Calculated properties

- Co2ZnSn in I4/mmm, tetragonal: GGA-PBEsol density of states within about 0.4 eV of the Fermi level 0.674 states/eV per atom, spin polarisation near the Fermi level 6.62 %, largest spin moment on one atom 0.203 μB
- TiReS3Se in P3m1, trigonal: HLE17 (remark: doubtful: the run may have ended in a false, metastable or unconverged electronic or spin state) net moment 0.1 μB/atom
- CaAl2P2 in R-3m: optB88-vdW (remark: doubtful: it includes the strain energy of another functional's geometry) energy of formation -0.9 eV/atom
- Hf2ZrSe2Te4 in P3m1, trigonal: r²SCAN+D3(BJ) lattice constant a 3.907 Å, lattice constant c 19.77 Å, density 7.095 g/cm³, mean distance to the nearest neighbour 2.794 Å, shortest distance from Te to its first shell of neighbours 2.868 Å, longest distance from Te to its first shell of neighbours 2.912 Å
- InBi2O4Br in P4/mmm, tetragonal: r²SCAN energy of formation -1.5 eV/atom
- Au4H4SeS3 in Cm, monoclinic, (100) biaxial strain, ε = -2.4%: r²SCAN+D3(BJ) volume 18 Å³/atom
- Hf3PbO8 in Immm, -1% biaxial strain in the (001) plane: r²SCAN longest distance from Hf to its first shell of neighbours 2.085 Å, strain normal to the (001) plane 0.401 %
- Rb4HCl2Br in P2/m, monoclinic: vdW-DF3-opt2 (remark: doubtful: it includes the strain energy of another functional's geometry) energy of formation -1.6 eV/atom
- Li3CeBi2 in P-3m1, trigonal, (10-10) biaxial strain, ε = +0.75%: r²SCAN largest spin moment on one atom 1.058 μB, energy relative to the unstrained cell 0.707 meV/atom, mean in-plane stress, positive in tension 0.616 GPa
- Sr2AuAs in R3m, rhombohedral: r²SCAN energy of formation -1.0 eV/atom
- BeCdSe2 in P-4m2, tetragonal: r²SCAN mean lattice thermal conductivity at 300 K 10.67 W/(m K), lattice thermal conductivity across the c axis at 300 K 11.89 W/(m K), lattice thermal conductivity along the c axis at 300 K 8.219 W/(m K), mean lattice thermal conductivity at 300 K with a single isotope of each element 11.23 W/(m K)
- Cs2HgSe in Fm-3m, cubic: mBEEF volume 43 Å³/atom
- Zn2AlBiO6 in R3, rhombohedral, (11-20) biaxial strain, ε = -3%: r²SCAN lattice constant c 13.53 Å, density 7.364 g/cm³, mean distance to the nearest neighbour 1.934 Å, shortest distance from Zn to its first shell of neighbours 1.966 Å, strain normal to the (11-20) plane 2.410 %
- MoV2TaC4 in Pmm2, orthorhombic: SOGGA energy of formation -0.4 eV/atom
- K2AgSb in Cmcm, orthorhombic, -2.25% [100] uniaxial strain, lateral dimensions fixed: r²SCAN+SOC energy relative to the unstrained cell 2.258 meV/atom, uniaxial stress, positive in tension -0.963 GPa
- CsNaZnO2 in C2/c: GGA-PBEsol static permittivity 13
- Mg3Y in Pm-3m: DFT-LDA (remark: without LO-TO splitting) top optical phonon 233 cm-1
- C15 LaRu2 in Fd-3m: GGA-PBEsol (remark: without LO-TO splitting) top optical phonon 237 cm-1
- Rb5LiO6 in Imm2: HSE computed band gap 3.4 eV
- BaLaNO in Cm, monoclinic: GGA-PBEsol (remark: doubtful: it relaxed to a cell whose proportions differ from the given one's by over 8%) static permittivity 81
- Cu2CrS4 in I-42m, at 2 GPa: r²SCAN+rVV10 (remark: without LO-TO splitting) top optical phonon 483 cm-1
- Hf2ZrTiO8 in Cmm2, orthorhombic, (001) biaxial strain, ε = -2.4%: GGA-PBEsol computed smallest direct gap 2.683 eV
- Zr4VWN6 in C2/m: AM05 (remark: not the ground state) density of states within about 0.4 eV of the Fermi level 0.431 states/eV per atom, spin polarisation near the Fermi level 17.04 %, largest spin moment on one atom 1.414 μB
- Ga3Al2Bi2Sb3 in C2, monoclinic: r²SCAN density 5.746 g/cm³, mean distance to the nearest neighbour 2.681 Å, lattice constant a 13.93 Å, lattice constant b 6.231 Å, lattice constant c 9.848 Å, β of the conventional cell 135.0 °